First-principles data

formula & space group & system & functional & enthalpy of solution of V [eV] & vanadium solution energy E_sol at saturation [eV] & ΔV_rel(V) [Å^3] \\
\hline
beta-CNb2 & P-31m, #162 & V in dilute solid solution & r2SCAN meta-GGA & 0.18 & 0.39 & -4.3 \\
cubic C4Ta3Ti & Pm-3m, #221 & V in dilute solid solution & r2SCAN meta-GGA & -0.87 & 0.34 & -1.2 \\